Calculated properties

the lithium cobalt ruthenium oxide Li3Co3RuO8 (space group R-3m) was studied in r²SCAN, where its magnetization M equals 0.13 μB per atom.
Within r²SCAN, Fe2IrCo intermetallic (space group Cmmm) is found to have a magnetization M of 2.14 μB per atom.